full-Heusler GeRu2V was studied in PBEsol (remark: in its own antiferromagnetic order), where its magnetic moment equals 0.00 μB per atom. Cu4O3 (I41/amd) was studied in LAK (remark: in its own antiferromagnetic order), where its magnetic moment equals 0.00 μB per atom. Within B3LYP, Mn2O3 (Pbca) (remark: in its own antiferromagnetic order) is found to have a magnetic moment of 0.00 μB per atom. CdCl2-type Cl2Co was studied in r2SCAN+D3 (remark: D3 may have made this false; in its own antiferromagnetic order), where its magnetic moment equals 0.00 μB per atom. Ba2Cu3O4Cl2 (I4/mmm) was studied in r2SCAN+D4, where its magnetic moment equals 0.09 μB per atom. YbAgGe (P-62m) was studied in r2SCAN, where its magnetic moment equals 0.14 μB per atom. rock-salt SmS (Fm-3m) (4f electrons in the valence) was studied in revPBE, where its magnetic moment equals 2.98 μB per atom. A15 Nb3Sn (Pm-3n, no. 223) was studied in r2SCAN0, where its magnetic moment equals 0.18 μB per atom.